Computed values

NiAuCu2Zn4 (space group R-3m), neutral Au vacancy, 32-atom cell by r2SCAN -> maximum host-atom displacement 0.203 Å
Ge4 Ta1 Zr5 (space group P4/m, tetragonal), antimony-on-germanium substitution (Sb_Ge), 1/12 substitution by r2SCAN -> energy of substitution 0.65 eV
Fe2Si (diiron silicide) (space group P-62m, hexagonal) by PBEsol+DMFT -> largest lasting magnetic moment of any d shell in the paramagnetic regime 1.704 Bohr magnetons, largest instantaneous d-shell magnetic moment 2.231 Bohr magnetons
Hf1 Nb2 Sb1(001) surface (space group Cmcm, orthorhombic), 3.6 Å thick layer by AM05 -> near-Fermi-level density of states (DOS, window half-width ≈ 0.2 eV) 1.242 states/eV per atom
CuAlSSe (space group Cc), As substituting for S, 1 in 10 by r2SCAN -> computed largest spacing between adjacent energy levels near the Fermi level 1.802 eV, computed E_LUMO − E_HOMO 0.000 eV
Au2 In1 Mg7 (space group I4/mmm, tetragonal), neutral magnesium-on-gold antisite defect (Mg_Au), 50-atom supercell, referenced to the pure elements by AM05 (remark: doubtful: it includes the strain energy of another functional's geometry) -> formation enthalpy 2.13 eV
Pd1 Ta5 W4(110) surface (space group P4/mmm, tetragonal), 9.1 Å thick layer by r2SCAN -> near-Fermi-level density of states (DOS, window half-width ≈ 0.2 eV) 0.704 states/eV per atom
Au1 Ba1 Si1 Zn2(100) surface (space group I4mm, tetragonal), 4.4 Å thick layer by TASK -> work function φ 2.43 eV
Ir3 Ti4, (10-10)-oriented film, thickness ≈ 13 Å by HSE06 -> computed bandgap 0.00 eV
Hf3 P1 Te3(010) surface (space group P2_1/m, monoclinic), 7.6 Å thick layer by r2SCAN -> work function φ 4.08 eV
Ag1 Al7 La2 (space group P-4m2, tetragonal), neutral lanthanum self-interstitial (La_i), 30-atom supercell, referenced to the pure elements by PBEsol -> formation enthalpy 3.47 eV
Mo2Ga2C (space group P63/mmc), Li substituting for Ga, 1 in 16 by PBEsol -> near-Fermi-level density of states (DOS, window half-width ≈ 0.4 eV) 0.466 states/eV per atom